Calculated properties

With HSE, we obtain for SnGeS2 (space group Pmc2_1) a theoretical E_g^dir of 1.74 eV, a theoretical band gap in the presence of spin-orbit coupling of 1.28 eV and a theoretical SOC-corrected minimum direct gap of 1.72 eV.
With HSE, we obtain for AsOF (space group P2_1) a theoretical E_g^dir of 5.67 eV and a theoretical band gap in the presence of spin-orbit coupling of 5.41 eV.
With HSE, we obtain for BaSn2O3 (space group C2) a theoretical E_g^dir of 2.66 eV, a theoretical band gap in the presence of spin-orbit coupling of 2.42 eV and a theoretical SOC-corrected minimum direct gap of 2.63 eV.
With HSE, we obtain for SnBr2 (tin dibromide) (space group P6_3/m) a theoretical E_g^dir of 3.19 eV, a theoretical band gap in the presence of spin-orbit coupling of 3.11 eV and a theoretical SOC-corrected minimum direct gap of 3.11 eV. In experiments on SnBr2 (Pnma), the band gap is 3.4 eV.
Calculations on LiTlPuCl5 (space group C2/c) with HSE yield a theoretical E_g^dir of 3.53 eV.
With r²SCAN, we obtain for Li4OCl2 (space group I4/mmm) a theoretical E_g^dir of 6.34 eV.
With HSE, we obtain for C11H9N3O (space group P-1) a theoretical E_g^dir of 3.53 eV and a theoretical band gap in the presence of spin-orbit coupling of 3.49 eV.
With HSE, we obtain for BiGaTe (space group Cm) a theoretical E_g^dir of 0.84 eV, a theoretical band gap in the presence of spin-orbit coupling of 0.08 eV and a theoretical SOC-corrected minimum direct gap of 0.35 eV.
Calculations on Ruddlesden–Popper antiperovskite Li7O2Br3 with HSE yield a theoretical E_g^dir of 6.23 eV and a theoretical band gap in the presence of spin-orbit coupling of 5.93 eV.
Calculations on K2SbF6 (space group P4_2/mnm) with HSE yield a theoretical E_g^dir of 1.55 eV and a theoretical band gap in the presence of spin-orbit coupling of 1.48 eV.
Calculations on NaLiZnP2O7 (space group C222_1) with HSE yield a theoretical E_g^dir of 6.39 eV and a theoretical band gap in the presence of spin-orbit coupling of 6.39 eV.
Calculations on CeVO4Cl (space group C2/m) with HSE yield a theoretical E_g^dir of 2.45 eV, a theoretical band gap in the presence of spin-orbit coupling of 2.33 eV and a theoretical SOC-corrected minimum direct gap of 2.39 eV.
With GW (G0W0@r2SCAN), we obtain for K3Ni2F7 (space group I4/mmm) a theoretical E_g^dir of 7.27 eV, a theoretical band gap in the presence of spin-orbit coupling of 7.11 eV, a QP weight at the VBM of 0.71 and a Z(CBM) of 0.87.
With HSE, we obtain for Ag2NpSe3 (space group P31m) a theoretical E_g^dir of 1.69 eV.
Calculations on FrAgH2 (space group Fd-3m) with HSE yield a theoretical E_g^dir of 3.40 eV, a theoretical band gap in the presence of spin-orbit coupling of 3.31 eV and a theoretical SOC-corrected minimum direct gap of 3.39 eV.
Calculations on TlRhF5 (space group C2/c) with HSE yield a theoretical E_g^dir of 1.74 eV.
With HSE, we obtain for AgPH2S4 (space group P1) a theoretical E_g^dir of 3.58 eV and a theoretical band gap in the presence of spin-orbit coupling of 3.54 eV.
Calculations on Rb5GaCl6 (space group C2/m) with HSE yield a theoretical E_g^dir of 5.24 eV and a theoretical band gap in the presence of spin-orbit coupling of 5.23 eV.
With HSE, we obtain for LaIBrF (space group R3m) a theoretical E_g^dir of 4.04 eV, a theoretical band gap in the presence of spin-orbit coupling of 3.64 eV and a theoretical SOC-corrected minimum direct gap of 3.69 eV.
Calculations on BaYOsO6 (space group P312) with HSE yield a theoretical E_g^dir of 1.45 eV.
Calculations on MnNbOF5·4H2O (space group P2_1) with HSE yield a theoretical E_g^dir of 3.57 eV.
With r2SCAN+rVV10, we obtain for Rb2NaLiO2 (space group Ibam) a theoretical E_g^dir of 3.27 eV.
Calculations on GaCrBr2F (space group P4/mmm) with HSE yield a theoretical E_g^dir of 2.10 eV.
With HSE, we obtain for C12H12BBrCdN8 (space group P4/n) a theoretical E_g^dir of 5.61 eV and a theoretical band gap in the presence of spin-orbit coupling of 5.51 eV.
Calculations on C7H24NNaO5S2 (space group P-1) with HSE yield a theoretical E_g^dir of 3.81 eV and a theoretical band gap in the presence of spin-orbit coupling of 3.81 eV.
Calculations on NaTa(AsO4)2 (space group C2/m) with HSE yield a theoretical E_g^dir of 3.99 eV, a theoretical band gap in the presence of spin-orbit coupling of 3.97 eV and a theoretical SOC-corrected minimum direct gap of 3.97 eV.
With HSE, we obtain for FrAmI3 (space group Cmcm) a theoretical E_g^dir of 2.13 eV.
With HSE, we obtain for Sr6MnIn(BO3)6 (space group P-1) a theoretical E_g^dir of 3.02 eV.
Calculations on Ca4SbI5 (space group C2/m) with HSE yield a theoretical E_g^dir of 2.22 eV, a theoretical band gap in the presence of spin-orbit coupling of 2.10 eV and a theoretical SOC-corrected minimum direct gap of 2.16 eV.
Calculations on CaYO2(O2) (space group Cm) with GW (G0W0@r2SCAN) yield a theoretical E_g^dir of 2.71 eV, a QP weight at the VBM of 0.70 and a Z(CBM) of 0.68.
Calculations on Ba2GaIrO6 (space group Fm-3m) with HSE yield a theoretical E_g^dir of 1.17 eV.
With r2SCAN+rVV10, we obtain for C8H9N3O2S2 (space group P-1) a theoretical E_g^dir of 2.85 eV.